First-principles data

| compound | symmetry | case | functional | result |
|---|---|---|---|---|
| MgCd5S2Te4 | P3m1 | P = 1.5 GPa | HSE | lowest optical phonon frequency at Γ (imaginary shown as negative) 19.50 1/cm |
| Sc2Ru3Ga | Cmmm | in the Sc2Ru3Sn lattice | r²SCAN | intrinsic resistivity at 300 K 23.2 μΩ-cm |
| BaTiN2 | I-42d | - | PET-MAD-S 1.6 (machine-learned potential) | bulk modulus B0 101 GPa |
| ReNi5 | P-62m | - | GGA-PBEsol | N(E) within ~0.2 eV of EF 1.302 states/eV per atom; VRH shear modulus G 94.99 GPa; E_Hill 254.9 GPa; elastic stiffness c11 434.7 GPa; elastic stiffness c12 211.6 GPa; elastic stiffness c13 166.9 GPa |
| HfVCS | P-6m2 | - | r²SCAN | N(E) within ~0.2 eV of EF 0.435 states/eV per atom |
| Cs2PbMnBr6 | P-3m1 | - | GGA-PBEsol | electron effective mass 1.53 m0 |
| Ti3Mo | Amm2 | - | WC | N(E) within ~0.2 eV of EF 1.389 states/eV per atom; mean magnitude of the group velocity on the Fermi surface 2.437 10⁵ m/s |
| MoTiSiGe3 | C2 | -2.25% equibiaxial strain in (010) | GGA-PBEsol | lowest optical phonon frequency at Γ (imaginary shown as negative) 130.6 1/cm |